Computed values

According to r2SCAN-D4/SMD//B3LYP-D4, aqueous Si-Si bond oxidation by H2O2 with added HCl in the Si(SiH3)F2-SiH3 cluster used to model silicon (1 mol dm⁻³ preassociated etchant, 3 further water molecules treated explicitly, oxidation in more than one elementary step) (remark: this method missed its lab check; the change with temperature is unreliable) has a log10 of the Eyring rate per bond in s⁻¹ (80 °C, 1 mol/L of preassociated etchant) of 5.0.
At the ωB97M-V/C-PCM//B3LYP-D4 level, the wet-chemical oxidation of the Ge-Si bond in SiGe (Ge(SiH3)(OH)2-SiH3 cluster) by F⁻-containing aqueous H2O2 (1 mol dm⁻³ preassociated etchant, 3 further water molecules treated explicitly, oxidation in more than one elementary step) (remark: this method missed its lab check; the change with temperature is unreliable; ωB97M-V's barriers for Ge and SiGe are far above those from measured etch rates) shows a log10 of the Eyring rate per bond in s⁻¹ (80 °C, 1 mol/L of preassociated etchant) of 2.3.
At the r2SCAN-D4/SMD//B3LYP-D4 level, the aqueous cleavage of the B-O bond of BF2-OSi(OH)3 (a cluster model of borosilicate glass) by HF2⁻ (3 further explicit waters, etchant at 1 mol/L, associative path) (remark: this method missed its lab check; the change with temperature is unreliable; rough, as its top isn't a saddle; a lower path may exist) shows a log10 of the Eyring rate per bond in s⁻¹ (80 °C, 1 mol/L of etchant) of -3.6.
According to r2SCAN-D4/SMD//B3LYP-D4, Si–O bond scission in Si(OH)2F-OSiH3, a molecular model of SiO2, via acidic hydrolysis with H3O⁺ in water (associative attack at 1 molar etchant, with 2 more water molecules included explicitly) (remark: this method missed its lab check; the change with temperature is unreliable; probably too high, as the hydronium must stay beside the bond) has a log10 of the Eyring rate per bond in s⁻¹ (80 °C, 1 mol/L of etchant) of -0.1 and a log10 of the Eyring rate per bond in s⁻¹ (160 °C, 1 mol/L of etchant) of 0.7.
According to LC-ωPBE-D3(BJ)/SMD//B3LYP-D4, Si–N bond cleavage by H3PO4 together with H3O⁺ in the silicon nitride cluster model Si(NH2)2F-NHSiH3 in aqueous solution (3 extra explicit H2O, [preassociated etchant] = 1 M, associative mechanism) (remark: this method missed its lab check; the change with temperature is unreliable; probably overstates the barrier, as another protonated group would leave first; ωB97M-V's Si-N barriers are far below those from measured etch rates) has a log10 of the Eyring rate per bond in s⁻¹ (80 °C, 1 mol/L of preassociated etchant) of 5.4 and a log10 of the Eyring rate per bond in s⁻¹ (160 °C, 1 mol/L of preassociated etchant) of 6.9.
According to r2SCAN-D4/SMD//B3LYP-D4, the aqueous cleavage of the Al-O bond of Al(OH)2(H2O)-OSi(OH)3 (a cluster model of a silicate of Al) by HF with H3O⁺ (3 further explicit waters, etchant at 1 mol/L, its parts already together, a path on which the metal first binds the new group) (remark: this method missed its lab check; the change with temperature is unreliable; the metal has fewer neighbors than in many solids, so may react far more easily than its film; the metal may hold too few waters; ωB97M-V's barriers on metals are below measured ones; forms with a further bridge, which can be much lower, were left out) has a log10 of the Eyring rate per bond in s⁻¹ (80 °C, 1 mol/L of preassociated etchant) of 2.3.
At the LC-ωPBE-D3(BJ)/SMD//B3LYP-D4 level, the oxidation of the Si–Ge bond in Si(OSiH3)(GeH3)2-GeH3 (a cluster model of native-oxide-covered SiGe) by aqueous peracetic acid (microsolvated by 3 additional waters, 1 mol/L etchant, concerted oxidation) (remark: this method missed its lab check; the change with temperature is unreliable; ωB97M-V's barriers for Ge and SiGe are far above those from measured etch rates) shows a log10 of the Eyring rate per bond in s⁻¹ (80 °C, 1 mol/L of etchant) of -6.2.
According to r2SCAN-D4/SMD//B3LYP-D4, Ge–H cleavage of Ge(GeH3)3-H by HF2⁻ (germanium cluster model, aqueous) (explicit solvation by 3 extra waters, 1 molar etchant, direct channel, not via an adduct) (remark: this method missed its lab check; the change with temperature is unreliable; ωB97M-V's barriers for Ge and SiGe are far above those from measured etch rates) has a log10 of the Eyring rate per bond in s⁻¹ (80 °C, 1 mol/L of etchant) of -6.7.
At the LC-ωPBE-D3(BJ)/SMD//B3LYP-D4 level, the aqueous cleavage of the Ge-Si bond of Ge(OH)2F-SiH3 (a cluster model of SiGe) by water (3 further explicit waters, in pure water, associative path) (remark: this method missed its lab check; the change with temperature is unreliable; ωB97M-V's barriers for Ge and SiGe are far above those from measured etch rates) shows a log10 of the Eyring rate per bond in s⁻¹ (80 °C, in pure water) of -17.3 and a log10 of the Eyring rate per bond in s⁻¹ (160 °C, in pure water) of -13.3.
According to ωB97M-V/C-PCM//B3LYP-D4, the wet-etch step in which H3PO4 in water breaks the Si-O bond of the SiO2 cluster model SiF3-OSi(OH)3 (associative attack at 1 molar etchant, with 3 more water molecules included explicitly) (remark: this method missed its lab check; the change with temperature is unreliable) has a log10 of the Eyring rate per bond in s⁻¹ (80 °C, 1 mol/L of etchant) of 3.6 and a log10 of the Eyring rate per bond in s⁻¹ (160 °C, 1 mol/L of etchant) of 3.1.
At the PBE0-D3(BJ)/SMD//B3LYP-D4 level, the aqueous cleavage of the Si-Si bond of SiF-Si at a corner of a ten-atom cage cut from silicon and capped with H, as on a (111) face (a cluster model of silicon) by HF (associative attack at 1 molar etchant, with 3 more water molecules included explicitly) (remark: this method missed its lab check; the change with temperature is unreliable; a lower path may exist) shows a log10 of the Eyring rate per bond in s⁻¹ (80 °C, 1 mol/L of etchant) of -4.7.
According to PBE0-D3(BJ)/SMD//B3LYP-D4, the aqueous-phase reaction of H2O with Ge(GeH3)F2-GeH3 (Ge cluster model) that breaks the Ge-Ge bond (neat H₂O, direct path not via an adduct, 3 added explicit H₂O) (remark: this method missed its lab check; the change with temperature is unreliable; ωB97M-V's barriers for Ge and SiGe are far above those from measured etch rates) has a log10 of the Eyring rate per bond in s⁻¹ (80 °C, in pure water) of -9.3 and a log10 of the Eyring rate per bond in s⁻¹ (160 °C, in pure water) of -6.7.
According to LC-ωPBE-D3(BJ)/SMD//B3LYP-D4, the aqueous cleavage of the Ge-Cl bond of Ge(OH)3-Cl by HF with H3O⁺ (3 extra explicit H2O, [preassociated etchant] = 1 M, associative mechanism) (remark: this method missed its lab check; the change with temperature is unreliable) has a log10 of the Eyring rate per bond in s⁻¹ (80 °C, 1 mol/L of preassociated etchant) of 3.3.
According to PBE0-D3(BJ)/SMD//B3LYP-D4, the wet-etch step in which HF in water breaks the B-N bond of the SiBN cluster model B(OH)2-NHSiH3 (associative attack at 1 molar etchant, with 3 more water molecules included explicitly) (remark: this method missed its lab check; the change with temperature is unreliable) has a log10 of the Eyring rate per bond in s⁻¹ (80 °C, 1 mol/L of etchant) of 0.6.
At the ωB97M-V/C-PCM//B3LYP-D4 level, the aqueous cleavage of the Si-H bond of SiH(SiH3)2-H (a cluster model of silicon) by water (helped by ethylenediamine) (3 further explicit waters, etchant at 1 mol/L, associative path) (remark: this method missed its lab check; the change with temperature is unreliable) shows a log10 of the Eyring rate per bond in s⁻¹ (80 °C, 1 mol/L of etchant) of -0.9.
At the LC-ωPBE-D3(BJ)/SMD//B3LYP-D4 level, the wet-etch step in which HCl in water breaks the Si-O bond of the SiO2 cluster model Si(OH)F2-OSiH3 (3 extra explicit H2O, [preassociated etchant] = 1 M, associative mechanism) (remark: this method missed its lab check; the change with temperature is unreliable) shows a log10 of the Eyring rate per bond in s⁻¹ (80 °C, 1 mol/L of preassociated etchant) of -1.0.
At the DLPNO-CCSD(T)/CBS//B3LYP-D4 plus ωB97M-V/SMD solvation level, the breaking of the Si-O bond in a cluster model of SiO2, Si(OH)3-OSiH3, by HF with H3O⁺ participation in the aqueous phase (3 extra explicit H2O, [preassociated etchant] = 1 M, associative mechanism) (remark: this method missed its lab check; the change with temperature is unreliable) shows a log10 of the Eyring rate per bond in s⁻¹ (80 °C, 1 mol/L of preassociated etchant) of 0.8.
According to PBE0-D3(BJ)/SMD//B3LYP-D4, the aqueous cleavage of the Ge-H bond of GeH3-H by water (3 further explicit waters, in pure water, direct path with no adduct) (remark: this method missed its lab check; the change with temperature is unreliable; ωB97M-V's barriers for Ge and SiGe are far above those from measured etch rates) has a log10 of the Eyring rate per bond in s⁻¹ (80 °C, in pure water) of -14.2 and a log10 of the Eyring rate per bond in s⁻¹ (160 °C, in pure water) of -10.5.
At the r2SCAN-D4/SMD//B3LYP-D4 level, Si–O bond cleavage in Si(OH)3-OZr(OH)3 (zirconium silicate cluster model) by HF with H3O⁺ in aqueous solution (3 extra explicit H2O, [preassociated etchant] = 1 M, associative mechanism) (remark: this method missed its lab check; the change with temperature is unreliable; the metal has fewer neighbors than in many solids, so may react far more easily than its film; the metal may hold too few waters; forms with a further bridge, which can be much lower, were left out) shows a log10 of the Eyring rate per bond in s⁻¹ (80 °C, 1 mol/L of preassociated etchant) of 6.2.
According to r2SCAN-D4/SMD//B3LYP-D4, the aqueous cleavage of the In-N bond of In(OH)2(H2O)-NHIn(OH)2(H2O) (a cluster model of InN) by HCl (3 further explicit waters, etchant at 1 mol/L, its parts already together, a path on which the metal first binds the new group) (remark: this method missed its lab check; the change with temperature is unreliable; the metal has fewer neighbors than in many solids, so may react far more easily than its film; the metal may hold too few waters; ωB97M-V's barriers on metals are below measured ones; forms with a further bridge, which can be much lower, were left out) has a log10 of the Eyring rate per bond in s⁻¹ (80 °C, 1 mol/L of preassociated etchant) of 4.5.
At the r2SCAN-D4/SMD//B3LYP-D4 level, the aqueous cleavage of the Hf-O bond of HfF3-OSi(OH)3 (a cluster model of a silicate of Hf) by water (+3 explicit H2O, pure H2O, hydrolysis) (remark: this method missed its lab check; the change with temperature is unreliable; rough, as its top isn't a saddle; the metal has fewer neighbors than in many solids, so may react far more easily than its film; the metal may hold too few waters; ωB97M-V's barriers on metals are below measured ones; forms with a further bridge, which can be much lower, were left out) shows a log10 of the Eyring rate per bond in s⁻¹ (80 °C, in pure water) of 3.5 and a log10 of the Eyring rate per bond in s⁻¹ (160 °C, in pure water) of 5.3.
At the ωB97M-V/C-PCM//B3LYP-D4 level, the aqueous cleavage of the Ge-Ge bond of GeH3-GeH3 (a cluster model of germanium) by F⁻ (explicit solvation by 3 extra waters, 1 molar etchant, direct channel, not via an adduct) (remark: this method missed its lab check; the change with temperature is unreliable; ωB97M-V's barriers for Ge and SiGe are far above those from measured etch rates) shows a log10 of the Eyring rate per bond in s⁻¹ (80 °C, 1 mol/L of etchant) of -9.6.
According to ωB97M-V/C-PCM//B3LYP-D4, the aqueous cleavage of the B-O bond of B(OH)2-OSi(OH)3 (a cluster model of borosilicate glass) by HF with acetic acid (3 extra explicit H2O, [preassociated etchant] = 1 M, associative mechanism) (remark: this method missed its lab check; the change with temperature is unreliable) has a log10 of the Eyring rate per bond in s⁻¹ (80 °C, 1 mol/L of preassociated etchant) of 4.4.
At the LC-ωPBE-D3(BJ)/SMD//B3LYP-D4 level, Cl⁻ attack on a Ti(OH)3-OTi(OH)3 cluster representing TiO2 with Ti–O bond rupture in aqueous medium (with 3 extra explicit water molecules and 1 M etchant, route where the new group first attaches to the metal) (remark: this method missed its lab check; the change with temperature is unreliable; the metal has fewer neighbors than in many solids, so may react far more easily than its film; the metal may hold too few waters; ωB97M-V's barriers on metals are below measured ones; forms with a further bridge, which can be much lower, were left out) shows a log10 of the Eyring rate per bond in s⁻¹ (80 °C, 1 mol/L of etchant) of 2.8.
At the r2SCAN-D4/SMD//B3LYP-D4 level, the cleavage of the Si-N bond in Si(NHSiH3)(OH)2-NHSiH3 (a Si3N4 model cluster) by aqueous F⁻ (associative attack at 1 molar etchant, with 3 more water molecules included explicitly) (remark: this method missed its lab check; the change with temperature is unreliable; ωB97M-V's Si-N barriers are far below those from measured etch rates) shows a log10 of the Eyring rate per bond in s⁻¹ (80 °C, 1 mol/L of etchant) of 3.5.
At the ωB97M-V/C-PCM//B3LYP-D4 level, the aqueous cleavage of the Si-Ge bond of Si(GeH3)3-GeH3 (a cluster model of SiGe) by HF (3 further explicit waters, etchant at 1 mol/L, associative path) (remark: this method missed its lab check; the change with temperature is unreliable; rough, as its top isn't a saddle; ωB97M-V's barriers for Ge and SiGe are far above those from measured etch rates) shows a log10 of the Eyring rate per bond in s⁻¹ (80 °C, 1 mol/L of etchant) of -9.8.
According to PBE0-D3(BJ)/SMD//B3LYP-D4, the aqueous cleavage of the Si-H bond of Si(OH)F2-H by water (3 further explicit waters, in pure water, associative path) (remark: this method missed its lab check; the change with temperature is unreliable) has a log10 of the Eyring rate per bond in s⁻¹ (80 °C, in pure water) of 1.6 and a log10 of the Eyring rate per bond in s⁻¹ (160 °C, in pure water) of 2.4.
According to PBE0-D3(BJ)/SMD//B3LYP-D4, aqueous-phase Si–Ge bond scission by HF2⁻ in the Si(OSiH3)3-GeH3 model cluster for SiGe under native oxide (associative attack at 1 molar etchant, with 3 more water molecules included explicitly) (remark: this method missed its lab check; the change with temperature is unreliable; B3LYP-D4 and ωB97M-V disagree, so the saddle may be misplaced; ωB97M-V's barriers for Ge and SiGe are far above those from measured etch rates) has a log10 of the Eyring rate per bond in s⁻¹ (80 °C, 1 mol/L of etchant) of 1.2.
At the PBE0-D3(BJ)/SMD//B3LYP-D4 level, the aqueous cleavage of the Si-O bond of Si(OSi(OH)3)F2-OSi(OH)3 (a cluster model of SiO2) by HF with H3O⁺ (3 extra explicit H2O, [preassociated etchant] = 1 M, associative mechanism) (remark: this method missed its lab check; the change with temperature is unreliable) shows a log10 of the Eyring rate per bond in s⁻¹ (80 °C, 1 mol/L of preassociated etchant) of 4.0.
According to ωB97M-V/C-PCM//B3LYP-D4, the aqueous cleavage of the Si-O bond of SiF3-OB(OH)3⁻ (a cluster model of borosilicate glass) by HF with H3O⁺ (3 extra explicit H2O, [preassociated etchant] = 1 M, associative mechanism) (remark: this method missed its lab check; the change with temperature is unreliable) has a log10 of the Eyring rate per bond in s⁻¹ (80 °C, 1 mol/L of preassociated etchant) of 8.5.
At the r2SCAN-D4/SMD//B3LYP-D4 level, Si–N bond cleavage by aqueous NH2O⁻ in the silicon nitride cluster model Si(OH)3-NH2 (associative attack at 1 molar etchant, with 3 more water molecules included explicitly) (remark: this method missed its lab check; the change with temperature is unreliable; ωB97M-V's Si-N barriers are far below those from measured etch rates) shows a log10 of the Eyring rate per bond in s⁻¹ (80 °C, 1 mol/L of etchant) of 6.8.
At the DLPNO-CCSD(T)/CBS//B3LYP-D4 plus ωB97M-V/SMD solvation level, the splitting of the silicon model compound Si(OH)3-SiH3 at the Si-Si bond by HF in water (associative attack at 1 molar etchant, with 2 more water molecules included explicitly) (remark: this method missed its lab check; the change with temperature is unreliable) shows a log10 of the Eyring rate per bond in s⁻¹ (80 °C, 1 mol/L of etchant) of -2.7.